First-principles data

We ran DFT (r2SCAN) on Ag2HgGeSe4 (I-42m) and found that its lowest zone-center optical phonon frequency (negative if imaginary) is 15.68 1/cm. When WC-type zirconium monosulfide ((10-10) plane strained biaxially by +2%) is calculated with DFT (r2SCAN), the lowest zone-center optical phonon frequency (negative if imaginary) is 281.0 1/cm. When Ba4SiGeO4Se4 (Pm, #6) is calculated with DFT (r2SCAN), the lowest zone-center optical phonon frequency (negative if imaginary) is 45.24 1/cm, the mean high-frequency relative permittivity is 4.365 and the directionally averaged long-wavelength refractive index is 2.089. We ran r2SCAN+D3(BJ) on Sc2Ba3S6 (I4/mmm, #139) (lattice fixed to that of Ba3Lu2S6) and found that its lowest zone-center optical phonon frequency (negative if imaginary) is 39.95 1/cm, its mean high-frequency relative permittivity is 5.091 and its directionally averaged long-wavelength refractive index is 2.256. When chromium sulfide bromide (Pmmn, #59) is calculated with rVV10, the lowest zone-center optical phonon frequency (negative if imaginary) is 70.86 1/cm. We ran PET-OMat-S (machine-learned potential) on In6As5Sb (P-4m2, #115) and found that its lowest zone-center optical phonon frequency (negative if imaginary) is 34.01 1/cm, its Tr(κL)/3 at 300 K is 10.52 W m⁻¹ K⁻¹, its phonon thermal conductivity perpendicular to the c-axis at 300 K is 11.25 W m⁻¹ K⁻¹, its c-axis lattice thermal conductivity at 300 K is 9.050 W m⁻¹ K⁻¹ and its direction-averaged lattice contribution to the thermal conductivity at 300 K with every element isotopically pure is 10.54 W m⁻¹ K⁻¹. We ran PET-OMAD-S (machine-learned potential) on AlPdTe4 (C2/m, #12) and found that its lowest zone-center optical phonon frequency (negative if imaginary) is 49.71 1/cm. We ran PET-OMat-S (machine-learned potential) on WTiHf (Imma, #74) and found that its lowest zone-center optical phonon frequency (negative if imaginary) is 84.98 1/cm. We ran PET-OMAD-S (machine-learned potential) on SrRhSb (P63/mmc) and found that its lowest zone-center optical phonon frequency (negative if imaginary) is 53.37 1/cm. When Pt2FeMg (P4/mmm, #123) ((001) plane strained biaxially by +0.5%) is calculated with EAM (force field) (remark: doubtful: it relaxed to a cell whose proportions differ from the given one's by over 8%), the lowest zone-center optical phonon frequency (negative if imaginary) is 69.84 1/cm. When MgTi2LaC (P4/mmm, #123) is calculated with hybrid DFT (HSE06), the lowest zone-center optical phonon frequency (negative if imaginary) is -66.23 1/cm. We ran CHGNet 0.3.0 (machine-learned potential) on Sc2CSb (P63/mmc, #194) and found that its lowest zone-center optical phonon frequency (negative if imaginary) is 21.12 1/cm. When HfTiAu2 (P4mm) (at 5 GPa) is calculated with DFT (r2SCAN), the lowest zone-center optical phonon frequency (negative if imaginary) is 103.5 1/cm. We ran r2SCAN+D3(BJ)-ATM on La3O4Br (P4/mmm, #123) and found that its lowest zone-center optical phonon frequency (negative if imaginary) is 37.24 1/cm, its mean high-frequency relative permittivity is 4.113, its directionally averaged long-wavelength refractive index is 2.028 and its birefringence Δn (ne − no) is -0.155. When Zr3S5Te (P3m1) (at 1.5 GPa) is calculated with rVV10, the lowest zone-center optical phonon frequency (negative if imaginary) is 27.16 1/cm. We ran DFT (r2SCAN) on delafossite LaCuO2 (R-3m) and found that its lowest zone-center optical phonon frequency (negative if imaginary) is 119.3 1/cm, its Tr(κL)/3 at 300 K is 14.77 W m⁻¹ K⁻¹, its phonon thermal conductivity perpendicular to the c-axis at 300 K is 12.70 W m⁻¹ K⁻¹, its c-axis lattice thermal conductivity at 300 K is 18.91 W m⁻¹ K⁻¹ and its direction-averaged lattice contribution to the thermal conductivity at 300 K with every element isotopically pure is 14.83 W m⁻¹ K⁻¹.